We ran r²SCAN+D4 on In3Sb2As (space group I-4m2) and found that its E_form is -0.25 eV per atom.